Simulation summary

With vdW-DF, we obtain for monoclinic ReWS2Te2 in No. 6 a DOS near EF (about ±0.4 eV) of 0.441 states/eV per atom and a max. atomic spin moment ms of 0.006 Bohr magnetons.
With DFT-PBE, we obtain for a neutral Fe-on-Co antisite in Fe3Co2Ni in Cmmm (24-atom cell) a DOS near EF (about ±0.4 eV) of 0.924 states/eV per atom, a spin polarization near the Fermi level of -63.67 %, a total spin moment per cell of 49.83 Bohr magnetons and a max. atomic spin moment ms of 2.744 Bohr magnetons.
Calculations on a neutral vacancy on the Ga sublattice (7-fold site) in triclinic Ga4Ru3 in No. 2 (35-atom host supercell) with DFT-r2SCAN yield a DOS near EF (about ±0.4 eV) of 0.683 states/eV per atom.
With DFT-PBEsol, we obtain for Bi substituting for Ge in GeSi4C in P3m1 (under -2% of biaxial strain in the (0001) plane (on the ordered crystal's own axes), 1 in 4) a DOS near EF (about ±0.4 eV) of 0.226 states/eV per atom.
Calculations on orthorhombic K4P3 in No. 63 with PBE+D3(BJ) yield a DOS near EF (about ±0.4 eV) of 0.264 states/eV per atom.
With optB88-vdW, we obtain for orthorhombic ReMo3Te8 in No. 25 a DOS near EF (about ±0.4 eV) of 0.239 states/eV per atom.
With PW91, we obtain for a W-on-Ti substitution in rhombohedral TiCrCN in No. 160 (doped with 25% tungsten and biaxially strained by +2% in the (0001) plane) (remark: not the ground state; doubtful) a DOS near EF (about ±0.4 eV) of 0.508 states/eV per atom and a spin polarization near the Fermi level of 27.42 %.
With DFT-PBEsol, we obtain for W substituting for Ti in TiMoN2 in P-6m2 (1 in 9) a DOS near EF (about ±0.4 eV) of 0.473 states/eV per atom.